SiO2 on Si(001) under 1.5% biaxial tension, Si atom (bonded to 1 O at 1.66 Å and 2 Si at 2.30 to 2.34 Å; 1.4 Å from the defect's centre; 0.9 Å into the Si from the interface) at an O vacancy (charge 0; 0.3 Å into the Si from the interface) in a stack | HSE (remark: one small model of the interface) | intrinsic-atomic-orbital (IAO) charge of Si (ground state) 0.55 e